We ran transition-state theory on HSE06-D3(BJ)//r2SCAN+rVV10 on the reaction GeH2* → GeH* + H* (decomposition of an adsorbed fragment; the group's H moves to a surface Ge atom that is two bonds from its site) bridging the two atoms of one dimer (Ge and Ge) on otherwise clean Si(001)-2×1, with its top layer of Ge (2.36 nm² cell) (remark: r2SCAN+rVV10 missed its lab check on barriers; a lower path may exist; a state with two lone dangling bonds may have a lower, spin-polarized form) and found that its log10 of k in 1/s for the activated step at a temperature of 400 °C is 4.7, its log10 of k in 1/s for the activated step at a temperature of 600 °C is 6.6, its log10 of k in 1/s for the activated step at a temperature of 800 °C is 7.8 and its log10 of k in 1/s for the activated step at a temperature of 1000 °C is 8.6.

When the etch step (*O)3Si(CH3) + HF(g) + H2O(g) → (*O)2SiF(CH3) + *OH + H2O(g) (HF breaking the Si-O back bond, with H2O as the proton's relay) on SiO2(101) surface in the α-cristobalite phase with a silanol number of 4.9 OH/nm² (single silanols) (1.63 nm² slab model) is calculated with transition-state theory on HSE06-D3(BJ)//r2SCAN+rVV10 with a CCSD(T) cluster correction (remark: r2SCAN+rVV10 missed its lab check on barriers; the products lie above the transition state), the log10 of the elementary-step rate constant in s⁻¹ from the adsorbed state at T = 25 °C is -15.6, the log10 of the elementary-step rate constant in s⁻¹ from the adsorbed state at T = 250 °C is -3.5 and the log10 of the elementary-step rate constant in s⁻¹ from the adsorbed state at T = 600 °C is 2.9.

When the reaction C2H4(g) → C2H4* (addition to dangling bonds; one C atom bonds to each site) at the two atoms of one dimer (bare Si and bare Si) on otherwise H-terminated Si(001)-(2×1) (lateral cell area of 2.36 nm²) is calculated with transition-state theory on rev-vdW-DF2//r2SCAN+rVV10 (remark: r2SCAN+rVV10 missed its lab check on barriers), the log10 k_ads→TS (k in s⁻¹) at 1000 °C is 11.9.

When the etch step *PtBr + *Br → PtBr2(g) (the Pt is an adatom, and takes Br from the terrace) on Br-covered Pt(111) (0.9 Br atoms per nm² on the terrace) (A = 1.07 nm² per surface cell) is calculated with transition-state theory on RPBE//r2SCAN+rVV10 (remark: not checked against measurements; a higher saddle may lie on the way; its electronic state is in doubt; the products lie above the transition state), the log10 of the rate constant of the barrier-crossing step at 25 °C, with k in s⁻¹ is 10.7, the log10 of the rate constant of the barrier-crossing step at 250 °C, with k in s⁻¹ is 11.6 and the log10 of the rate constant of the barrier-crossing step at 600 °C, with k in s⁻¹ is 12.0.